Simulation summary

a-Hf0.5Zr0.5O2 on a-SiO2, Zr atom (bonded to 6 O at 1.92 to 2.25 Å; 2.2 Å from the defect's centre; 4.7 Å into the amorphous Hf0.5Zr0.5O2 from the other interface) at an O vacancy (charge +2; 5.6 Å into the amorphous Hf0.5Zr0.5O2 from the interface) in a stack by HSE06 ΔSCF (remark: atoms' shifts narrowly missed their lab check; one small model of the interface; includes a wider rearrangement of the stack) -> core-level Zr 3d binding-energy shift (relative to the mean line inside the amorphous Hf0.5Zr0.5O2 without the defect) 0.25 eV